Simulation summary

PBEsol run on MnFePt2Ni8 [C2/m] finished: E_mix (ref. MnPtNi4 and FePtNi4, both Cmmm) = -0.316 meV/atom, VRH Poisson's ratio = 0.297, speed of sound (longitudinal, polycrystalline) = 5.609 km/s, aggregate shear-wave velocity VS = 3.015 km/s, Debye temperature from elastic constants = 444.1 K